Simulation summary

AgIn (P6_3/mmc) by HSE06 -> average volume per atom 23.2 Å³/atom
Mg2Cu3Sb (R-3m) by MACE-MPA-0 (machine-learned potential) -> average volume per atom 16.9 Å³/atom